HSE06, on the structure from HSEsol gives CaCd3Ti2Sn2O12 (space group P1) an electronic permittivity in HSE06 of 4.65.